r2SCAN+rVV10 gives ZnSn2Se4 in C2, #5 an average QTAIM atomic volume of Zn of 14.9 Å³, an average QTAIM atomic volume of Sn of 23.5 Å³ and an average QTAIM atomic volume of Se of 34.3 Å³.